Within r2SCAN+rVV10, the reaction O-H* + ZrCp(NMe2)3 → O-Zr(C5H5)(NMe2)2* + HNMe2 (first ligand exchange) on non-crystalline Ta2O5 with 4.7 surface OH per nm² (periodic surface cell, 1.27 nm²) (remark: one patch of a glass that a learned potential made) is found to have a length of the new Zr-O bond in the product of 2.05 Å.
Within r2SCAN+rVV10, the reaction O-H* + ZrCp(NMe2)3 → O-Zr(C5H5)(NMe2)2* + HNMe2 (first ligand exchange) on hydroxyl-terminated hexagonal La2O3(0001) with a surface OH density of 10.0 nm⁻² (periodic surface cell, 1.20 nm²) is found to have a length of the new Zr-O bond in the product of 1.93 Å.
Within r2SCAN+rVV10, the reaction O-H* + (O)2Zr(NMe2)2* → (O)3Zr(NMe2)* + HNMe2 (later ligand exchange; following O-H* + Zr(NMe2)4 → O-Zr(NMe2)3* + HNMe2 and then O-H* + O-Zr(NMe2)3* → (O)2Zr(NMe2)2* + HNMe2; the grafted Zr is bonded to four O of the surface) on hydroxylated monoclinic ZrO2(-111) surface with a bridging OH density of 4.5 nm⁻² (periodic surface cell, 1.33 nm²) (remark: may be largely strain) is found to have a length of the new Zr-O bond in the product of 2.01 Å.
Within r2SCAN+rVV10, the reaction O-H* + O-Zr(C5H5)(NMe2)2* → (O)2Zr(C5H5)(NMe2)* + HNMe2 (later ligand exchange; following O-H* + ZrCp(NMe2)3 → O-Zr(C5H5)(NMe2)2* + HNMe2; the grafted Zr is bonded to two O of the surface) on amorphous InGaZnO4 with 6.9 OH per nm² (1.16 nm² cell) (remark: may be largely strain; one patch of a glass that a learned potential made) is found to have a length of the new Zr-O bond in the product of 2.12 Å.